First-principles data

Formula	Symmetry	Case	Method	Remark	Result	lab value
NiAs-type CrSb	P63/mmc	(11-20) surface, 8.0 Å film	GGA-PBEsol	-	work function 4.65 eV	-
HfPtSe4	No. 164	Hf_Pt (q = 0) center, 24 atoms per supercell, pure elements as reference	r²SCAN	doubtful: it includes the strain energy of another functional's geometry	formation energy -2.27 eV	-
TaNb3N4	No. 187	V_N (q = 0) center (next to 6 Nb), 32-atom supercell	GGA-PBEsol	-	density of states within about 0.4 eV of the Fermi level 0.336 states/eV per atom	-
LiRhAl2(110) surface	No. 225	film thickness 8.5 Å	GGA-PBEsol	-	mean distance to the nearest neighbour 2.558 Å; distance between the film's outermost nuclei 8.353 Å; shortest distance between two atoms 2.442 Å	-
bct In(001) surface	-	film thickness 13.5 Å	PET-OMAD-S (machine-learned potential)	doubtful	surface energy 0.44 J/m2	In (I4/mmm): mean surface energy = 0.63 J/m² (generally measured just below melting point)
Al2NP(11-20) surface	No. 156	film thickness 5.2 Å	LDA	-	mean distance to the nearest neighbour 1.954 Å; distance between the film's outermost nuclei 4.291 Å; shortest distance between two atoms 1.798 Å	-
MnCoPd2	Pmmm	(110) surface, 6.7 Å film	revPBE	-	work function 4.48 eV	-
LaZn2InAs	No. 129	-	GGA-PBE	-	density of states within about 0.2 eV of the Fermi level 0.397 states/eV per atom	-
Mo4S5Se3	P3m1	neutral Mo-on-Se antisite (site 3 of 3), 36-atom cell, from the pure elements	PET-OMat-S (machine-learned potential)	doubtful: it includes the strain energy of another functional's geometry	formation energy 4.26 eV	-
BiSb3Se2Te4	-	V_Se (q = 0) center (next to 2 Bi and 4 Sb) in a sheet, 20-atom supercell	r²SCAN	-	ionization potential 4.46 eV	-
TiTaSi4(010) surface	No. 38	film thickness 3.5 Å	r²SCAN+SOC	doubtful: it includes the strain energy of another functional's geometry	surface energy 2.10 J/m2	-
Ga5AlSb2As4	No. 1	-	GGA-PBE	-	energy of mixing from Ga5AlSb6 and Ga5AlAs6 in the C222 structure 17.86 meV/atom	-
GeSiO4	No. 20	substitutional vanadium impurity at the Ge site, 1/4 substitution	GGA-PBE	-	net spin moment of the cell 1 μB; largest spin moment on one atom 0.996 μB	-
HfTiTe4	-	V_Te (q = 0) center (next to 2 Hf and 1 Ti) in a sheet, 36 atoms per supercell, pure elements as reference	GGA-PBEsol	-	formation energy 2.15 eV	-
TaW2	-	(10-10) film, approximately 8 Å thick, {211} in cubic notation, with rhenium replacing the outermost tungsten	GGA-PBEsol	-	work function 4.74 eV	-
c-BP(110) surface	-	film thickness 9.6 Å	GGA-PBEsol	-	mean distance to the nearest neighbour 1.924 Å; distance between the film's outermost nuclei 8.262 Å; shortest distance between two atoms 1.887 Å	-
PtTe(11-20) surface	No. 166	film thickness 5.9 Å	GGA-PBE	-	work function 4.56 eV	-
RuIr5(010) surface	No. 12	film thickness 4.0 Å	LDA	doubtful	density of states within about 0.2 eV of the Fermi level 1.252 states/eV per atom	-
LiAgF2(10-10) surface	No. 166	film thickness 5.1 Å	revPBE+D3(BJ)	-	electron affinity 4.27 eV	-
TiSe2	-	Sc substituting for Ti in a sheet, 25% Sc	r²SCAN	-	density of states within about 0.4 eV of the Fermi level 0.308 states/eV per atom	-
ZnTe	No. 119	V_Zn (q = 0) center, (001) biaxial strain ε = +1.6%, 32-atom cell, Te-rich limit	GGA-PBEsol	-	formation energy 1.50 eV	-
hexagonal MoP(11-20) surface	-	film thickness 8.0 Å	GGA-PBE	-	density of states within about 0.2 eV of the Fermi level 0.927 states/eV per atom	-
RbAgHfTe3	No. 11	-	PW91	doubtful: it includes the strain energy of another functional's geometry	formation energy -0.77 eV/atom	-
orthorhombic PtSi(100) surface	No. 62	film thickness 11.2 Å	optB88-vdW	doubtful: it includes the strain energy of another functional's geometry	surface energy 1.58 J/m2	-
AlIn3Sb3N	No. 160	-	GGA-PBEsol	-	formation energy 0.01 eV/atom	-
SnPtS2Se2	No. 10	sheet, 3L	MACE-MPA-0+D3(BJ) (machine-learned potential)	-	cleavage energy 0.53 J/m2	-
PbNbO3	No. 221	Ga_Pb center, 1/8 substitution	LDA	-	density of states within about 0.4 eV of the Fermi level 0.355 states/eV per atom	-
LuFeGaO4	No. 8	-	r²SCAN	-	largest spin moment on one atom 3.655 μB	-
RuCoGeSi	P21	-	r²SCAN	-	magnetic moment 0.25 μB/atom	-
Cd2HgZn2S5(11-20) surface	No. 160	film thickness 6.0 Å	r²SCAN+rVV10	-	electron affinity 4.04 eV	-
Zr4CrN5	No. 71	-	PET-OMat-S (machine-learned potential)	without LO-TO splitting	highest zone-center phonon 555 cm-1	-
Cd3STe2(100) surface	No. 119	film thickness 4.5 Å	GGA-PBEsol	doubtful: it includes the strain energy of another functional's geometry	surface energy 0.24 J/m2	-